CuFeBr2I2 (P1); HSE06; maximum first-shell Br–neighbour separation r_max 2.495 Å
O2BrF (Cc), at 2 GPa; HSE06+D3; maximum first-shell Br–neighbour separation r_max 1.597 Å; volumetric change -12.44 %
TiBr2Cl (Amm2), +0.5% biaxial strain in the (100) plane; HSE06+D3; maximum first-shell Br–neighbour separation r_max 2.596 Å; out-of-plane strain normal to (100) -0.044 %
C7H4BrNS (P21), at 3 GPa; HSE06+D3; maximum first-shell Br–neighbour separation r_max 1.882 Å; volumetric change -17.09 %
AgSb2Br12 (P-1), +1.2% biaxial strain in the (001) plane; r2SCAN+D3(BJ); maximum first-shell Br–neighbour separation r_max 2.753 Å; out-of-plane strain normal to (001) -1.163 %
Li2ZnBr2I2 (P1), -1% uniaxial strain along [010]; HSE06; maximum first-shell Br–neighbour separation r_max 2.545 Å; mean transverse strain ε_trans 0.383 %
MnRuBr6 (C2/m), -1.6% biaxial strain in the (010) plane; r2SCAN+rVV10; maximum first-shell Br–neighbour separation r_max 2.735 Å; out-of-plane strain normal to (010) 1.032 %
CBr4N2S3 (Pna21); r2SCAN+D3(BJ); maximum first-shell Br–neighbour separation r_max 2.677 Å
ordered GaI0.5Br0.5 (C2/m), -0.8% biaxial strain in the (001) plane; HSE06+D3; maximum first-shell Br–neighbour separation r_max 2.557 Å; out-of-plane strain normal to (001) 0.697 %
C7H5Br2NO2 (P-1), +1% uniaxial strain along [010]; r2SCAN+D3(BJ); maximum first-shell Br–neighbour separation r_max 1.898 Å; mean transverse strain ε_trans -0.239 %
C26H12Br4GaS14 (P21/m), +0.8% biaxial strain in the (001) plane; r2SCAN+D3(BJ); maximum first-shell Br–neighbour separation r_max 2.343 Å
C14H10Br2 (P21/c), at 1.5 GPa; HSE06+D3; maximum first-shell Br–neighbour separation r_max 1.898 Å; volumetric change -10.16 %
C7H7BrN2S (P-1), at 3 GPa; HSE06+D3; maximum first-shell Br–neighbour separation r_max 1.875 Å; volumetric change -15.32 %
Na2ZnBr4 (Cmmm), -1% biaxial strain in the (001) plane; HSE06; maximum first-shell Br–neighbour separation r_max 2.937 Å; out-of-plane strain normal to (001) 0.582 %
C3H3BrN2O3 (P21/m), at 4 GPa; HSE06+D3; maximum first-shell Br–neighbour separation r_max 1.822 Å; volumetric change -18.38 %
orthorhombic CsPbBr3 (Pnma), -1.6% uniaxial strain along [010]; r2SCAN; maximum first-shell Br–neighbour separation r_max 3.241 Å; mean transverse strain ε_trans 0.598 %
Br3F (Cmc21), at 6 GPa; HSE06+D3; maximum first-shell Br–neighbour separation r_max 2.621 Å; volumetric change -30.01 %
Li2IrBr2Cl4 (P-1); r2SCAN+D3(BJ); maximum first-shell Br–neighbour separation r_max 2.733 Å
WSBr4 (P-1), at 2 GPa; HSE06+D3; maximum first-shell Br–neighbour separation r_max 2.513 Å; volumetric change -18.67 %
C10H6Br2AgI4N2 (P-1), at 2 GPa; r2SCAN+D3(BJ); maximum first-shell Br–neighbour separation r_max 2.631 Å; volumetric change -11.47 %